First-principles data

With DFT-HSE06, we obtain for a V_O defect in the vicinity of the interface between a-Al2O3 and the (11-20) surface of ZnO (0.5 Å into the amorphous Al2O3 from interface 1, at a site bonded to 2 Al + 1 Zn) (remark: one site in one model; one charge is only metastable; a lower structure may be missing; this method missed its lab check) a thermodynamic charge-state transition energy (+2/0) from the valence band top of ZnO of 3.46 eV, a CTL (+2/0) depth below the ZnO CBM of -0.94 eV, a (+2/0) charge transition level above the VBM of amorphous Al2O3 of 3.22 eV and a (+2/0) charge transition level below the CBM of amorphous Al2O3 of 2.22 eV. With HSE06-D3(BJ)//r²SCAN+rVV10, we obtain for the ligand transfer F* + Si(CH3)4 → CH3* + SiF(CH3)3, which hands CH3 to a top Sc atom (originally bonded to 6 F) on ScF3(100) (6-fold coordinated site) (1.62 nm² cell) (remark: r2SCAN+rVV10 missed its lab check on barriers) an energy barrier from the adsorbed state of 1.99 eV, a TS energy relative to separated reactants of 1.11 eV, a reverse barrier from an intermediate of 0.96 eV and a max_(i<j) (Ej − Ei) along the reaction path, including desorption of 2.19 eV. With G0W0@ωB97X-D3(BJ)//ωB97X-D3(BJ), we obtain for gaseous SnHEt3 (name: triethylhydridotin) an ionization energy of occupied level 1, counted from the highest, degenerate levels grouped of 9.5 eV. Calculations on germanium replacing yttrium complexed with fluorine replacing oxygen in cubic Y2O3 [Ia-3] (charge -2, on the Y site with 6 O at 2.25 to 2.33 Å) with DFT-r2SCAN (remark: such values missed their lab check) yield an initial-state chemical shift of the oxygen 1s binding energy for one atom 4.0 Å from the centre of the defect, referenced to the perfect lattice of -0.58 eV, an initial-state chemical shift of the oxygen 1s binding energy for one atom 4.1 Å from the centre of the defect, referenced to the perfect lattice of -0.54 eV and an initial-state chemical shift of the oxygen 1s binding energy for one atom 4.3 Å from the centre of the defect, referenced to the perfect lattice of -1.26 eV.